Si0.5Ge0.5(100)-(2×1):H, one H per dimer atom, with an F areal density of 6.5 nm⁻² replacing H, recoil ejection of F from the surface, kick along the outward normal to the F atom, which has 1 F-Si bond to the surface and is outermost, 1.22 nm² cell at 0 K by DFT-r2SCAN -> length of its F-Si bond to the surface (before the kick) 1.58 Å, Bader charge of the kicked F (before the kick) -0.83 e